DFT results

| formula | space group | functional | cell volume per atom [Å^3/atom] |
|---|---|---|---|
| ordered Sn0.375Si0.625 | No. 160 | DFT (LDA) | 24 |